the (101̄4) Bi₃AsSe₃ surface (R3m) was studied in DFT-r2SCAN, where its surface energy equals 0.42 J/m2.
Within r2SCAN+rVV10, the (112) La₃Pd₄Ga₇ surface (C2/m) is found to have a surface energy of 1.16 J/m2.